First-principles data

DFT (r2SCAN) run on bixbyite Sc2O3, nitrogen replacing oxygen, charge -1, C1 symmetry, atom: the defect's N, with 4 Sc as neighbours finished: Einstein wavenumber ν̃_E in the stiffest direction with the remaining atoms held fixed = 660 cm⁻¹, Einstein wavenumber along the intermediate principal axis (all other atoms fixed) = 522 cm⁻¹, lowest principal Einstein frequency of the atom with the rest of the lattice held fixed = 509 cm⁻¹
DFT (r2SCAN) run on CuAu-type InGaAs2, complex of beryllium replacing gallium and silicon replacing indium, In and Ga in alternate (001) planes (the real alloy is mostly random), charge 0, C1 symmetry, atom: the defect's Be, with 4 As as neighbours finished: Einstein wavenumber ν̃_E in the stiffest direction with the remaining atoms held fixed = 438 cm⁻¹, Einstein wavenumber along the intermediate principal axis (all other atoms fixed) = 411 cm⁻¹, lowest principal Einstein frequency of the atom with the rest of the lattice held fixed = 354 cm⁻¹